Computed values

Sc2ZrPt9 in P4/mmm
functional: r2SCAN
plasma energy: 4.05 eV
root-mean-square Fermi velocity: 4.32 ×10⁵ m/s
ρ_0λ product: 15.1 ×10⁻¹⁶ Ω m²
minimum unscreened plasma frequency: 3.97 eV
highest plasma frequency ω_p in any direction: 4.09 eV
best-axis ρλ: 14.7 ×10⁻¹⁶ Ω m²

Zr15VO32 in P1
functional: r²SCAN+U
net spin moment: 0.02 Bohr magnetons per atom

Tl3MgIn3Br8 in R-3m
functional: r²SCAN+rVV10
energy separation between the two highest valence bands: 0.00 eV

ordered BaSe0.5S0.5 in R-3m
functional: HSE06
computed direct band gap: 3.10 eV
computed E_gap with SO coupling: 2.78 eV
computed minimum direct band gap with spin-orbit coupling: 2.98 eV

YVO3 in Imma
functional: r²SCAN+U shifted to the HSE06 gap
computed blueshift of the absorption onset from the bandgap: 0.13 eV
photon energy at which the direct absorption coefficient reaches 10 μm⁻¹: 2.83 eV
589 nm absorption coefficient due to k-conserving transitions: 0.00 per μm
theoretical maximum power conversion efficiency of a 0.5 μm thick solar cell from direct absorption: 7.4 %

Mg2TiO4 in C2
functional: r2SCAN
enthalpy of formation: -3.15 eV per atom
measured: Mg2TiO4 (Fd-3m): formation enthalpy -2164 kJ/mol (298 K)

K2PbRh2O6 in C2/m
functional: r2SCAN
electron effective mass m_e* at 3° from a: 0.82 m₀
electron effective mass along b: 0.88 m₀
electron m* at 3° relative to the a–b plane normal: 0.99 m₀

Mg2MnGaN4 in Pmn2_1
functional: r2SCAN
average Mg Bader charge: 1.70 e
average Mn Bader charge: 1.66 e
average Ga Bader charge: 1.63 e
average N Bader charge: -1.67 e